Simulation summary

| compound | space group | functional | crystal density [g/cm^3] | energy above the lowest-energy combination of other phases [meV/atom] | cohesive energy per atom [eV/atom] |
|---|---|---|---|---|---|
| rhombohedral Ge3TaSb23Se43 | R3 | r²SCAN+rVV10 | 4.51 | 106 | 3.08 |